Computed values

the reaction Ni(CH2CHCH2)(Cp)* → Ni(CH2CHCH2)* + (Cp)* on Al/Ni-terminated NiAl(110) precovered with 12.8 Al per nm², 0.94 nm² cell / optB88-vdW//rev-vdW-DF2 (remark: this method puts whole depositions too far uphill; the surface itself rearranges) / reaction energy relative to isolated adsorbed species, without coadsorbate interactions -1.01 eV
splitting of surface-bound SiH2OH into surface-bound SiHOH and one hydrogen adatom on the molybdenum/silicon-terminated (110) face of tetragonal MoSi2 / r2SCAN+rVV10//rev-vdW-DF2 (remark: not checked against measurements) / reaction energy relative to isolated adsorbed species, without coadsorbate interactions -0.20 eV
pristine amorphous InGaZnO4, reaction WF6 → WF5* + F* (dissociative adsorption), calculated in a cell of 1.16 square nanometers / rev-vdW-DF2//r2SCAN+rVV10 (remark: not checked against measurements; a surface atom is also pulled from its site; one patch of a glass that a learned potential made) / ΔE_rxn relative to the separated reactants, best site found -2.20 eV
SiCl3OC(CH3)(CHC(CH3)(O))(ads) → acac(ads) + SiCl3(ads) on CoSi2(110) (Co/Si-terminated), acac: acetylacetonate / optB88-vdW//rev-vdW-DF2 (remark: not checked against measurements; a lower, chelated state may have been missed) / reaction energy relative to isolated adsorbed species, without coadsorbate interactions -0.53 eV
amorphous GaF3, ligand transfer F* + TiCl4 → Cl* + TiFCl3, which hands Cl to a top Ga atom (originally bonded to 5 F), 1.39 nm² cell / HSE06-D3(BJ)//r2SCAN+rVV10 (remark: not checked against measurements; one site of one small amorphous model) / overall reaction energy, separated reactants to separated products -0.60 eV / reaction energy to the adsorbed products, referenced to the separated reactants, excluding desorption -1.20 eV / product desorption energy 0.61 eV
otherwise clean (001) surface of InAs in the β2(2×4) structure, reaction C2H5* → H* + C2H4(g) (β-hydride elimination; the group's β H atom goes to a surface As atom that is bonded to its site) at a threefold atom at the trench's edge and the dimer atom that it bears (In-C2H5 and bare As), cell cross-section 2.96 nm² parallel to the surface / HSE06-D3(BJ)//r2SCAN+rVV10 (remark: not checked against measurements) / ΔE to the non-interacting products (reaction energy) 1.22 eV / ΔE_rxn (adsorbed products, before desorption) 0.90 eV / desorption energy of the gaseous product 0.32 eV
reaction Hf(NH2)CpCl2* → Hf(HCl)Cp(NH)Cl* on Hf/N-terminated HfN(100) / RPBE//rev-vdW-DF2 (remark: this method puts whole depositions too far uphill) / reaction energy relative to isolated adsorbed species, without coadsorbate interactions 2.93 eV
Ru(10-11): SiHOC(CH3)(CHC(CH3)(O))* -> SiOC(CH3)(CHC(CH3)(O))* + H* / rev-vdW-DF2 (remark: not checked against measurements) / reaction energy relative to isolated adsorbed species, without coadsorbate interactions -0.72 eV
vitreous Al2SiO5, reaction Al-O + HCl → Al-Cl + H-O of one molecule with one Al-O bond, at one representative 1.75 Å Al–O bond, attacked Al coordinated by 4 O, leaving O by 1 Si and 2 Al at 116° and 150° to that bond / r2SCAN on r2SCAN+rVV10 geometries (remark: the same calculation in r2SCAN+rVV10 missed its lab check on reaction energies; a learned potential made the glass; other bonds change too; the search is unsure in glasses with a metal; the attacked bond doesn't fully break) / energy of reaction from the separated gas molecule and glass, negative when energetically favored 2.72 eV
otherwise H-passivated 4H-SiC (11-20) surface, reaction SiH2Cl* + H* → SiH2* + HCl(g) (elimination from an adsorbed fragment; the group's Cl leaves with the other site's H) at two bonded surface atoms (Si-SiH2Cl and C-H), calculated in a cell of 1.07 square nanometers / HSE06-D3(BJ)//r2SCAN+rVV10 with a ωB97M-V cluster correction (remark: not checked against measurements; the reference surface relaxed to a lower form) / E(separated products) − E(initial state) 3.09 eV / reaction energy with the products still adsorbed 2.89 eV / desorption energy of the gas-phase product 0.20 eV
N2O* → NO* + N* on Mo(110), 1.1 C6H5CH3 per nm² precoverage, 1.75 nm² of surface per periodic cell / RPBE//rev-vdW-DF2 (remark: not checked against measurements; an adsorbed state may be short-lived; it may split as it lands) / reaction energy relative to isolated adsorbed species, without coadsorbate interactions -2.30 eV
fluorinated monoclinic ZrO2(-111), with 18.0 F per nm², ligand transfer F* + AlH(CH3)2 → H* + AlF(CH3)2, which hands H to a top Zr atom (originally bonded to 5 F and 3 O), 1.33 nm² cell / r2SCAN+rVV10 (remark: not checked against measurements; the product has a lower form; the starting site has a lower form; the surface is metastable, as it has a lower form) / overall reaction energy, separated reactants to separated products 0.74 eV / product desorption energy 1.92 eV
reaction Al(MeCp)I2* → AlI2* + (MeCp)* on Al-terminated D023-ZrAl3(110) / optB88-vdW//rev-vdW-DF2 (remark: this method puts whole depositions too far uphill) / reaction energy relative to isolated adsorbed species, without coadsorbate interactions -0.10 eV
surface reaction CH3OH_ads → CH2OH_ads + H_ads on Rh(211) with 5.6 × 10¹⁴ cm⁻² of preadsorbed Cl, 1.07 nm² of surface per periodic cell / rev-vdW-DF2 (remark: not checked against measurements) / reaction energy relative to isolated adsorbed species, without coadsorbate interactions 0.21 eV
the reaction Al(Me-amd)I2* → AlI2* + Me-amd* on Al/Cu-terminated η2-CuAl(001) (axes b < c < a), Me-amd: N,N'-dimethylacetamidinate / rev-vdW-DF2 (remark: this method puts whole depositions too far uphill) / reaction energy relative to isolated adsorbed species, without coadsorbate interactions 0.27 eV
dissociation of adsorbed CHCCHCHCHO into adsorbed CHCCHCHCO and H on Pt(111) / optB88-vdW//rev-vdW-DF2 (remark: not checked against measurements) / reaction energy relative to isolated adsorbed species, without coadsorbate interactions -0.62 eV
carbon-bridged OSG (SiCOH) with bridging CH2:O = 1:3 (model Si32C16O48H32), reaction Si-O + H2S → Si-SH + H-O of one molecule with one Si-O bond, for one 1.62 Å Si–O bond selected for low product energy, attacked Si coordinated by 4 O, leaving O by 2 Si, Si–O–Si angle 131° / rev-vdW-DF2 on r2SCAN+rVV10 geometries (remark: the same calculation in r2SCAN+rVV10 missed its lab check on reaction energies; the glass is a bond-switching model) / energy of reaction from the separated gas molecule and glass, negative when energetically favored 0.28 eV
reaction CH3C(C)C(C)CH3* → 2 CH3CC* on Ru/Si-terminated CsCl-type RuSi(110) precovered with 14.4 Si per nm², 0.97 nm² of surface per periodic cell / r2SCAN+rVV10//rev-vdW-DF2 (remark: not checked against measurements; the surface itself rearranges; the layer rearranges into a higher form than its reference, and a lower one may exist) / reaction energy relative to isolated adsorbed species, without coadsorbate interactions 1.37 eV
reaction CHCCCHCHO* + O* → CHCCCHCO* + OH* on the Ir(100) surface / rev-vdW-DF2 (remark: not checked against measurements) / reaction energy relative to isolated adsorbed species, without coadsorbate interactions -0.33 eV
InN (11-20) surface, otherwise clean, reaction Cl* + H* → HCl(g) (recombinative desorption) at two bonded surface atoms (In-Cl and N-H), cell cross-section 1.40 nm² parallel to the surface / HSE06-D3(BJ)//r2SCAN+rVV10 (remark: not checked against measurements) / ΔE to the non-interacting products (reaction energy) 2.79 eV
(010)-oriented β-Ga2O3 with a hydroxylated surface, 5.8 terminal and 5.8 bridge-bonded OH per nm², reaction O-GaEt2* + O3 → O-GaEt(OOOEt)* (oxidant's insertion; following O-H* + GaEt3 → O-GaEt2* + C2H6; the grafted Ga is bonded to one O and one OH of the surface), cell cross-section 1.37 nm² parallel to the surface / r2SCAN+rVV10 (remark: not checked against measurements) / reaction energy relative to the separated reactants -3.88 eV
reaction SiH3Cl* → SiH3* + Cl* on Si-terminated IrSi(011) (axes b < a < c) precovered with 4.4 PF3 per nm², 1.57 nm² of surface per periodic cell / rev-vdW-DF2 (remark: not checked against measurements; an adsorbed state may be short-lived) / reaction energy relative to isolated adsorbed species, without coadsorbate interactions -0.60 eV
*SiHN(C(CH3)(NCH3))(CH3) → *Me-amd + *SiH over Co(0001), Me-amd: N,N'-dimethylacetamidinate / RPBE//rev-vdW-DF2 (remark: not checked against measurements) / reaction energy relative to isolated adsorbed species, without coadsorbate interactions -0.02 eV
pristine α-quartz SiO2(0001) reconstructed to close the surface with siloxane bridges, reaction SiH2(NEt2)2 → SiH2(NEt2)* + NEt2* (dissociative adsorption), calculated in a cell of 1.44 square nanometers / RPBE//r2SCAN+rVV10 (remark: not checked against measurements; another bond may react more easily; may be largely strain) / reaction energy relative to the separated reactants 4.76 eV
Si(111), with one H on each top Si atom, etch step (*Si)SiBr3 + H(g) → *Si• + SiHBr3(g) (H• breaking the last Si-Si back bond), 1.15 nm² cell / r2SCAN+rVV10 (remark: not checked against measurements) / overall reaction energy (isolated reactants to isolated products) -0.84 eV / E(adsorbed products) − E(separated reactants) -1.16 eV / desorption energy of the gas-phase product 0.32 eV
the reaction HCHO* → CH2* + O* on Si/Ti-terminated Ti5Si3(0001) / r2SCAN+rVV10//rev-vdW-DF2 (remark: not checked against measurements; run without spin, with rev-vdW-DF2's change with spin added; the program warned about an electronic state; an adsorbed atom has sunk below the surface) / reaction energy relative to isolated adsorbed species, without coadsorbate interactions -2.79 eV
the reaction CCHCC* → CCCC* + H* on Al/Ru-terminated RuAl(110) / rev-vdW-DF2 (remark: not checked against measurements) / reaction energy relative to isolated adsorbed species, without coadsorbate interactions 0.18 eV
amorphous GeS2, reaction S-S + HBr → S-Br + H-S of one molecule with one S-S bond, at one 2.06 Å bond picked for a low transition state, with the attacked S bonded to 1 S and 1 Ge, and the leaving S to 2 S at an angle of 107° to the bond / PBE0-D3(BJ) on r2SCAN+rVV10 geometries (remark: the same calculation in r2SCAN+rVV10 missed its lab check on reaction energies; a learned potential made the glass) / energy of reaction from the separated gas molecule and glass, negative when energetically favored 0.64 eV
reaction Al(hfac)Cl* → AlCl* + hfac* on Al/Cu-terminated θ-CuAl2(101), hfac: hexafluoroacetylacetonate / r2SCAN+rVV10//rev-vdW-DF2 (remark: this method puts whole depositions too far uphill; the surface itself rearranges) / reaction energy relative to isolated adsorbed species, without coadsorbate interactions 0.83 eV
vitreous SnO2, reaction Sn-O + NH3 → Sn-NH2 + H-O of one molecule with one Sn-O bond, for one 2.12 Å Sn–O linkage taken as typical, its attacked Sn having 6 bonds to O and its outgoing O bridging 4 Sn at 95°, 100° and 117° to the linkage / r2SCAN+rVV10 (remark: this method missed its lab check on reaction energies; a learned potential made the glass; other bonds change too; the search is unsure in glasses with a metal) / energy of reaction from the separated gas molecule and glass, negative when energetically favored 2.03 eV
otherwise clean GaP(110), reaction PHC(CH3)3* → PH* + H* + CH2C(CH3)2(g) (β-hydride elimination; the group's β H atom goes to a surface P atom that is bonded to its site) at two bonded surface atoms (Ga-PHC(CH3)3 and P-H), 1.25 nm² cell / rev-vdW-DF2//r2SCAN+rVV10 (remark: not checked against measurements) / ΔE to the non-interacting products (reaction energy) 1.58 eV / ΔE_rxn (adsorbed products, before desorption) 1.18 eV / desorption energy of the gaseous product 0.41 eV
bare Cu(111), reaction F* + BF2* → BF3 (ligand's removal by a reducing agent's fragment; following BF3 → BF2* + F*; the grafted B is bonded to two Cu of the surface), 0.88 nm² cell / rev-vdW-DF2//r2SCAN+rVV10 (remark: not checked against measurements) / ΔE to the non-interacting products (reaction energy) -1.20 eV / ΔE_rxn (adsorbed products, before desorption) -1.36 eV / desorption energy of the gaseous product 0.16 eV